Calculated properties

When Mo(CO)6/m-HfO2(-111) (clean surface) (coverage 0.76 per nm², intact) is calculated with r2SCAN+rVV10, the closest bonding distance of adsorbate O to surface Hf is 2.19 Å, the closest bonding distance of adsorbate C to surface O is 1.33 Å, the largest change in molybdenum-carbon bond length on adsorption is 0.150 Å and the largest change in carbon-oxygen bond length on adsorption is 0.132 Å.